Computed values

Within r²SCAN, Sn3SeTeS (space group C2) (remark: doubtful: the cell and its end members may not have kept one structure) is found to have a mixing enthalpy with respect to Immm Sn3SeTe2 and Immm Sn3SeS2 of 17.76 meV/atom.